DFT results

WMoIr2Co4 (No. 38) by r2SCAN meta-GGA -> theoretical band gap 0.0 eV
Cu2ZnSnS3Se (No. 9) by r2SCAN meta-GGA -> average of the 4 shortest interatomic distances from the Zn site 2.396 Å